Simulation summary

Ag<sub>12</sub>Zn<sub>3</sub>Ga [No. 123] / r²SCAN / electronic density of states near the Fermi level (within about 0.4 eV): 0.275 states/eV per atom
TiNbAl<sub>2</sub> [No. 119], Ge<sub>Al</sub> (site 1 of 2), substituted fraction x = 1/18 / HSE06 / electronic density of states near the Fermi level (within about 0.4 eV): 0.492 states/eV per atom
Ba<sub>3</sub>Ti<sub>4</sub>O<sub>9</sub> [No. 166], Na<sub>Ba</sub> (12-fold site), substituted fraction x = 1/6 / GGA-PBEsol / electronic density of states near the Fermi level (within about 0.4 eV): 0.470 states/eV per atom / spin polarization ratio near the Fermi energy: 12.53 % / total spin magnetic moment of the cell: 3.296 μ_B / highest spin moment of any atom: 0.396 μ_B
A15 Ta<sub>3</sub>Au / WC / electronic density of states near the Fermi level (within about 0.4 eV): 1.109 states/eV per atom
In<sub>8</sub>N<sub>3</sub>As<sub>5</sub> [No. 119] / r²SCAN / electronic density of states near the Fermi level (within about 0.4 eV): 0.192 states/eV per atom
In<sub>2</sub>SiO [No. 43] / OFR2 (remark: doubtful: the average over energy may be far from the value at the Fermi level itself, and can even change the other way) / electronic density of states near the Fermi level (within about 0.4 eV): 0.142 states/eV per atom
Ag<sub>7</sub>In<sub>3</sub> [No. 2], V<sub>Ag</sub><sup>0</sup> (site 1 of 4), 30 atoms per supercell / r²SCAN / electronic density of states near the Fermi level (within about 0.4 eV): 0.289 states/eV per atom
Lu<sub>5</sub>Ge<sub>3</sub>O [No. 193] / HSE06 / electronic density of states near the Fermi level (within about 0.4 eV): 0.276 states/eV per atom
Sc<sub>3</sub>Ir<sub>3</sub>Ge<sub>2</sub>Si [No. 157], Pd<sub>Ir</sub>, substituted fraction x = 1/9 / r²SCAN / electronic density of states near the Fermi level (within about 0.4 eV): 0.342 states/eV per atom
Mo<sub>4</sub>Pt<sub>3</sub>Ag [No. 35], V<sub>Ag</sub><sup>0</sup>, 32 atoms per supercell / GGA-PBEsol / electronic density of states near the Fermi level (within about 0.4 eV): 0.700 states/eV per atom
Zr4AuN3 [P63/mmc] / r²SCAN-L / electronic density of states near the Fermi level (within about 0.4 eV): 0.428 states/eV per atom
RhSi<sub>2</sub> [No. 12], Ni<sub>Rh</sub>, substituted fraction x = 1/12 / GGA-PBEsol (remark: doubtful) / electronic density of states near the Fermi level (within about 0.4 eV): 0.253 states/eV per atom
Hf<sub>8</sub>C<sub>4</sub>N [No. 166] / r²SCAN+SOC (remark: doubtful: the average over energy may be far from the value at the Fermi level itself, and can even change the other way) / electronic density of states near the Fermi level (within about 0.4 eV): 0.342 states/eV per atom
NiAs-type AlP / GGA-PBEsol / electronic density of states near the Fermi level (within about 0.4 eV): 0.200 states/eV per atom
Ca2Ir2GaAl [C2/c], Au substituting for Ir, 1 in 8 / LDA / electronic density of states near the Fermi level (within about 0.4 eV): 0.442 states/eV per atom
Sc<sub>3</sub>UCo<sub>6</sub>Ge<sub>2</sub> [No. 156] / LDA+SOC / electronic density of states near the Fermi level (within about 0.4 eV): 1.113 states/eV per atom
YRuGa [P-6m2], neutral Ru vacancy, 36-atom cell / HISS / electronic density of states near the Fermi level (within about 0.4 eV): 0.509 states/eV per atom
MoIr<sub>2</sub>Co [No. 38], Pt<sub>Ir</sub> (site 2 of 3), substituted fraction x = 1/16 / HSE06 / electronic density of states near the Fermi level (within about 0.4 eV): 0.402 states/eV per atom / spin polarization ratio near the Fermi energy: 24.43 % / total spin magnetic moment of the cell: 14.16 μ_B / highest spin moment of any atom: 2.091 μ_B
Y3GeTe2 [C2/m], I substituting for Te (site 1 of 3), 1 in 12 / vdW-DF3-opt1 / electronic density of states near the Fermi level (within about 0.4 eV): 0.364 states/eV per atom
ordered Ti<sub>6</sub>ZnAl<sub>0.5</sub>Ga<sub>0.5</sub> [No. 202] / GGA-PBEsol / electronic density of states near the Fermi level (within about 0.4 eV): 1.163 states/eV per atom / energy of mixing ΔE<sub>mix</sub> (reference states: Ti<sub>6</sub>ZnGa and Ti<sub>6</sub>ZnAl, both in space group Pm-3): -0.073 meV atom⁻¹
CrIr<sub>3</sub> [No. 221], vanadium substituting for Cr, substituted fraction x = 1/8 / HSE03 / electronic density of states near the Fermi level (within about 0.4 eV): 0.577 states/eV per atom / spin polarization ratio near the Fermi energy: 35.51 % / total spin magnetic moment of the cell: 11.3 μ_B / highest spin moment of any atom: 2.906 μ_B
CaCuIn<sub>4</sub> [No. 11], In<sub>Cu</sub><sup>0</sup>, 24 atoms per supercell / HSE06 / electronic density of states near the Fermi level (within about 0.4 eV): 0.286 states/eV per atom
MgVF<sub>6</sub> [No. 148], Cl<sub>F</sub>, substituted fraction x = 1/24 / SOGGA (remark: doubtful: the cells may differ in a second way, such as a distortion that only some of them made, so their differences needn't come from the stated change) / electronic density of states near the Fermi level (within about 0.4 eV): 0.491 states/eV per atom
A15 V<sub>3</sub>Ir [No. 223], Rh<sub>Ir</sub>, substituted fraction x = 1/8 / r²SCAN / electronic density of states near the Fermi level (within about 0.4 eV): 0.744 states/eV per atom
Zr<sub>2</sub>AuZn [No. 139], Zr<sub>i</sub><sup>0</sup>, 32 atoms per supercell / GGA-PBEsol / electronic density of states near the Fermi level (within about 0.4 eV): 0.861 states/eV per atom
TiCuAl5 [R3m], neutral O interstitial, 28-atom cell / r²SCAN / electronic density of states near the Fermi level (within about 0.4 eV): 0.516 states/eV per atom
Nb<sub>3</sub>B<sub>2</sub> [No. 127], Se<sub>B</sub>, substituted fraction x = 1/12 / HSE06 / electronic density of states near the Fermi level (within about 0.4 eV): 0.239 states/eV per atom
GaAl<sub>2</sub>B<sub>2</sub>P<sub>2</sub>N<sub>3</sub> [No. 8] / TM / electronic density of states near the Fermi level (within about 0.4 eV): 0.052 states/eV per atom
ScIrAu<sub>2</sub> [No. 123], Au<sub>Ir</sub><sup>0</sup>, 32 atoms per supercell / GGA-PBEsol / electronic density of states near the Fermi level (within about 0.4 eV): 0.302 states/eV per atom
Ca<sub>4</sub>GaP [No. 123], Al<sub>Ga</sub>, 25% Al doping / LDA / electronic density of states near the Fermi level (within about 0.4 eV): 0.516 states/eV per atom
Ca<sub>2</sub>Pt<sub>4</sub>Zn<sub>3</sub>Sn [No. 115], V<sub>Ca</sub><sup>0</sup>, 30 atoms per supercell / GGA-PBEsol / electronic density of states near the Fermi level (within about 0.4 eV): 0.359 states/eV per atom
Ge7Si3C4 [Cm], neutral Ge vacancy (site 3 of 7), 42-atom cell / GFN1-xTB (tight binding) / electronic density of states near the Fermi level (within about 0.4 eV): 0.209 states/eV per atom